1. monoclinic BiRhCl6 [C2]: rVV10 CBM effective mass 1.45 m0